Simulation summary

Zr2PdNi3Al2 intermetallic (space group P3m1, #156), neutral nickel-on-aluminum antisite defect (next to 6 Ni), 32-atom cell, from the pure elements by optPBE-vdW => defect formation enthalpy ΔHf 1.3 eV
Co2Cu5 intermetallic (space group C2/m, #12), (100) surface, 8.2 Å film by HSE12s => density of electronic states g(E) within roughly 0.2 eV on either side of the Fermi level 0.274 states/eV per atom, DOS spin polarization near EF -9.06 %, highest spin magnetic moment among all atomic sites 2.075 Bohr magnetons
barium nickel oxide (Ba4NiO6) (space group R-3c, #167), neutral nickel vacancy, 44-atom cell, from the pure elements by DFT-PBEsol => defect formation enthalpy ΔHf 4.5 eV
scandium manganese sulfide (Sc2MnS4) (space group C2/m, #12), manganese-site iron, 1 in 4 by r2SCAN+rVV10 => net spin magnetic moment per cell 1 Bohr magnetons, highest spin magnetic moment among all atomic sites 4.413 Bohr magnetons
Ru2Ni2Cu3 intermetallic (space group R3m, #160), (11-20) surface, 3.9 Å film by DFT-r2SCAN (remark: doubtful) => specific surface energy 2.2 J m-2
Cd5SeTe7Zn3 (space group Pmm2, #25) by DFT-r2SCAN => cell volume per atom 32 Å³ per atom
mercury platinum chloride (HgPtCl6) (space group C2/m, #12) by DFT-r2SCAN (remark: doubtful: it includes the strain energy of another functional's geometry) => ΔHf -0.6 eV per atom
CoPtCuAl5 (space group P4mm) by DFT-PBEsol => magnetic moment 0.0 μB/atom